PBE+D3 gives the point defect Li_i (q = 0) in MgO in R-3m, rhombohedral (32-atom supercell at -2.4% (111) epitaxial strain) (remark: doubtful) a M_tot per cell of 0.000 μB and a largest local magnetic moment (spin contribution) of 0.000 μB.
vdW-DF-cx gives the point defect Li_i (q = 0) in Li8PbO6 in R-3, rhombohedral (supercell size: 30 atoms) (remark: doubtful) a M_tot per cell of 0.123 μB and a largest local magnetic moment (spin contribution) of 0.026 μB.
r²SCAN gives a neutral P vacancy in B6P in R-3m (28-atom cell) a M_tot per cell of 1 μB and a largest local magnetic moment (spin contribution) of 0.271 μB.
GGA-PBE predicts that the point defect F_i (q = 0) in ordered Si2.5Ge0.5N4 in Pm, monoclinic (supercell size: 28 atoms) (remark: doubtful) has a M_tot per cell of 0.002 μB and a largest local magnetic moment (spin contribution) of 0.000 μB.
PBEsol+U predicts that Ni substituting for In in ZnInAlO4 in Imma (1 in 4) has a M_tot per cell of 1 μB and a largest local magnetic moment (spin contribution) of 0.968 μB.
GGA-PBEsol gives the point defect C_N (site 1 of 2) in β-Si3N4 (C doping level: 12.5%) (remark: doubtful) a M_tot per cell of 0.111 μB and a largest local magnetic moment (spin contribution) of 0.043 μB.
LDA+U gives the point defect Fe_Al in AlN in F-43m, cubic (on 1 of 27 sublattice sites) a M_tot per cell of 5 μB and a largest local magnetic moment (spin contribution) of 3.976 μB.
GGA-PBEsol gives Sn substituting for Bi in rhombohedral BiFeO3 in R3c (1 in 6) (remark: doubtful) a M_tot per cell of 0.011 μB and a largest local magnetic moment (spin contribution) of 3.622 μB.
PBEsol+D3(BJ) predicts that a neutral Sn vacancy in SnGeO4 in Cmmm (24-atom cell) has a M_tot per cell of 3.924 μB and a largest local magnetic moment (spin contribution) of 0.644 μB.
r²SCAN gives the point defect Vac_Al (q = 0) in normal spinel MgAl2O4 (supercell size: 28 atoms) a M_tot per cell of 3 μB and a largest local magnetic moment (spin contribution) of 0.411 μB.
rSCAN predicts that the point defect Vac_Si (q = 0) in Ge2SiN4 in I-42d, tetragonal (supercell size: 28 atoms) has a M_tot per cell of 4 μB and a largest local magnetic moment (spin contribution) of 0.563 μB.
GGA-PBEsol gives a neutral Li interstitial in LiO in P-62m (36-atom cell) a M_tot per cell of 1 μB and a largest local magnetic moment (spin contribution) of 0.153 μB.
r²SCAN predicts that the point defect Vac_Bi (q = 0) (site 1 of 2) in Na2AgBi3S6 in P-1, triclinic (supercell size: 24 atoms) (remark: doubtful) has a M_tot per cell of 0.916 μB.
HSE gives the point defect P_Ge in zinc blende GeC in F-43m, cubic (on 1 of 16 sublattice sites) (remark: doubtful) a M_tot per cell of 0.250 μB and a largest local magnetic moment (spin contribution) of 0.010 μB.
GGA-PBEsol predicts that the point defect I_Se in ordered MnS0.5Se0.5 in R-3m, rhombohedral (on 1 of 7 sublattice sites) (remark: doubtful) has a M_tot per cell of 0.000 μB and a largest local magnetic moment (spin contribution) of 3.897 μB.
GGA-PBEsol gives the point defect Vac_O (q = 0) in cubic WO3 (supercell size: 32 atoms) (remark: doubtful: the moment doesn't fit the electron count, so bands are partly filled on this k-mesh) a M_tot per cell of 0.659 μB and a largest local magnetic moment (spin contribution) of 0.131 μB.
HSE03 gives Ag substituting for Hg in HgMnO3 in Pm-3m (12.5% Ag) a M_tot per cell of 25.01 μB and a largest local magnetic moment (spin contribution) of 2.523 μB.
GGA-PBEsol gives the point defect Nb_Ti (site 1 of 2) in ordered Zr0.25Ti0.75O2 in C222, orthorhombic (on 1 of 9 sublattice sites) (remark: doubtful) a M_tot per cell of 0.000 μB and a largest local magnetic moment (spin contribution) of 0.000 μB.
AM05 predicts that the point defect S_Br in Li3Cl2Br in C2/m, monoclinic (on 1 of 5 sublattice sites) has a M_tot per cell of 1 μB and a largest local magnetic moment (spin contribution) of 0.426 μB.
revTPSS gives the point defect S_Br in cubic K2PtBr6 (on 1 of 24 sublattice sites) a M_tot per cell of 1 μB and a largest local magnetic moment (spin contribution) of 0.444 μB.
r²SCAN predicts that the point defect Pb_Bi in rhombohedral BiAlO3 in R3c, rhombohedral (on 1 of 8 sublattice sites) has a M_tot per cell of 1 μB and a largest local magnetic moment (spin contribution) of 0.214 μB.
LDA gives the point defect Vac_N (q = 0) (site 5 of 5) in ordered In0.4Ga0.6N in R3m, rhombohedral (supercell size: 30 atoms) (remark: doubtful) a M_tot per cell of 0.075 μB and a largest local magnetic moment (spin contribution) of 0.009 μB.
r2SCAN+D3(BJ) gives the point defect Ir_i (q = 0) in K4IrO4 in I4/m, tetragonal (supercell size: 36 atoms) a M_tot per cell of 11 μB and a largest local magnetic moment (spin contribution) of 1.161 μB.
WC gives a neutral P vacancy (site 5 of 5) in Ga3Al3P5As in P3m1 (36-atom cell) (remark: doubtful) a M_tot per cell of 0.244 μB and a largest local magnetic moment (spin contribution) of 0.022 μB.